Calculated properties

| Formula | Space group | Case | Theory | Result |
|---|---|---|---|---|
| Ga5B2N7 | R3m | - | GFN1-xTB (tight binding) | atomic volume 10.6 Å³ per atom |
| monoclinic Pt3NbS6Se2 | P2/m | biaxially strained by -2% in the (100) plane | GFN1-xTB (tight binding) | DOS within ~0.4 eV of EF 0.655 states/eV per atom; strain energy 0.543 meV atom⁻¹; mean biaxial stress (tension positive) -0.274 GPa |